DFT results

With r²SCAN+rVV10 with HSE06 band edges, we obtain for a tetragonal ZnGeAs₂ (100)/tetragonal AlInAs₂ (001) [zincblende (100)] stack, fit 3 (remark: not checked against measurements) a conduction offset (film less substrate) of -0.03 eV.
Calculations on a cubic PbS (100)/sulvanite-type Cu₃TaTe₄ (100) stack with r²SCAN+rVV10 with HSE06 band edges (remark: this method missed its lab check) yield a conduction offset (film less substrate) of -1.11 eV.
Calculations on a rhombohedral GeSb₂Te₄ (0001)/rhombohedral CdCN₂ (011̄2) stack with r²SCAN+rVV10 with HSE06 band edges (remark: this method missed its lab check) yield a conduction offset (film less substrate) of -2.47 eV.
With r²SCAN+rVV10 with HSE06 band edges, we obtain for Cmc21 Bi2SiO5(110) on P-43m Cu3TaS4(110) (remark: this method missed its lab check) a conduction offset (film less substrate) of -0.28 eV.